formula & symmetry & case & functional & remark & result \\
\hline
Na$_{3}$IrO$_{4}$ & Cmmm & - & r²SCAN & - & root-mean-square displacement of Na along one axis at 0 K 0.062 angstrom; root-mean-square displacement of Ir along one axis at 0 K 0.026 angstrom; root-mean-square displacement of O along one axis at 0 K 0.053 angstrom \\
Ti$_{4}$TaN$_{4}$ & I4/m & - & r²SCAN & without LO-TO splitting & highest phonon wavenumber at q = 0 (without LO–TO splitting) 624 cm^-1 \\
MnSO3 & R-3 & at 600 K & r2SCAN+U & - & median mean free path of heat carriers 9.0 nm; median speed of heat-carrying phonons 3.0 km s⁻¹; median relaxation time τ of the heat carriers 2.7 ps \\
ordered MgSe$_{0.75}$S$_{0.25}$ & Pm-3m & holes in the valence band & r2SCAN+SOC & - & Seebeck coefficient at 300 K and a carrier concentration of 1e+18 cm⁻³ 566 μV/K; Seebeck coefficient at 300 K and a carrier concentration of 1e+19 cm⁻³ 370 μV/K; Seebeck coefficient at 300 K and a carrier concentration of 1e+20 cm⁻³ 188 μV/K; Seebeck coefficient at 300 K and a carrier concentration of 1e+21 cm⁻³ 71 μV/K \\